First-principles data

Formula	Symmetry	System	Method	Remark	Maximum stable charge state [e]	Lower end of the stable charge-state range [e]
MgZnO2	Pmc21	Br on O's site, an ordered alloy, on the 2a site with 2 Mg + 2 Zn neighbours at a mean 1.98 Å	r2SCAN with HSE06 band edges	a further charge may be stable; this method missed its lab check	1	0.00